At the DFT (PBEsol) level, rock salt barium selenide [#225] (at a pressure of 1 GPa) shows a lattice constant a of 6.499 Å, a density of 5.234 g/cm³, a mean distance to the nearest neighbour of 3.249 Å, a shortest distance from Se to its first shell of neighbours of 3.249 Å, a longest distance from Se to its first shell of neighbours of 3.249 Å and a change in volume of -2.317 %. Measurements on BaSe (cubic, Fm-3m) at ambient pressure find a = 6.6 Å (298 K) and a density of 5.02 g/cm³ (298 K).

According to DFT (PBE), rock-salt CsCl [Fm-3m] (at 1 GPa) has a calculated band gap of 5.0 eV. In experiments on CsCl (CsCl type, Pm-3m) at ambient pressure, the band gap is 8.3 eV (mostly low-temperature values).

At the DFT (PBEsol) level, copper scandium oxide [#186] (at a pressure of 2.5 GPa) shows a density of 5.059 g/cm³, a mean distance to the nearest neighbour of 2.037 Å and a mean distance from the Sc site to its 4 nearest neighbours of 2.043 Å.

At the DFT (PBE) level, AlIn5P6 [#6] (-0.5% (001) biaxial strain) shows an energy relative to the unstrained cell of 0.561 meV/atom and a mean in-plane stress, positive in tension of -0.692 GPa.

According to PET-OMAD-S (machine-learned potential), AlIn2P2As [#156] has a lowest optical phonon at the zone centre (negative if imaginary) of 41.02 cm⁻¹.

According to DFT (PBE), Sc2AsPO8 [#119] (uniaxial strain ∥ [100]: +3%) has a lattice constant c of 5.958 Å, a density of 3.834 g/cm³, a mean distance to the nearest neighbour of 1.731 Å, a shortest distance from P to its first shell of neighbours of 1.558 Å, a longest distance from P to its first shell of neighbours of 1.563 Å and a mean transverse strain of -0.480 %.

According to DFT (PBEsol), AuPdZn2 [Fm-3m] has a volume of 14 Å³/atom.

According to HSE06 hybrid DFT, CdBe4S5 [#119] has a calculated smallest direct gap of 3.806 eV.